First-principles data

the second intermediate in the aqueous cleavage of the Si-N bond of Si(NHSiH3)2(OH)-NHSiH3 (a cluster model of silicon nitride) by NH2OH (by its O) (3 further explicit waters, etchant at 1 mol/L, associative path; at this point: adduct) was studied in B3LYP-D4/C-PCM, where its r(Si–N_leaving) equals 1.732 Å.